Within r2SCAN, Sr2Cu2O5 (Pbam) is found to have a D_calc of 5.75 g/cc, an energy above the convex hull of competing phases of 55 meV/atom, an E_coh of 4.61 eV per atom and a density of states at the Fermi level of 0.24 per eV per atom. Within PBE, cubic Rb2SrCaF6 (No. 225) is found to have a V/N of 20.1 Å³/atom. tetragonal Tl2Se (No. 97) was studied in r2SCAN+rVV10, where its V/N equals 30.2 Å³/atom. Within r2SCAN, cubic RbAgTa2O6 (No. 225) is found to have a V/N of 12.8 Å³/atom.